* protonolysis reaction MoO2(CH3O)Br(g) + CH3OH(g) → MoO2(CH3O)2(g) + HBr(g): ωB97X-D3(BJ) internuclear separation of the reacting Mo–Br bond in the first reactant 2.41 angstrom, Mo–Br Mayer bond order in the first reactant (reacting bond) 0.97, Hirshfeld charge q_Mo in reactant 1 0.91 e, reacting H-O bond distance in reactant 2 0.96 angstrom, BO_Mayer(H–O) of the reacting bond in reactant 2 0.98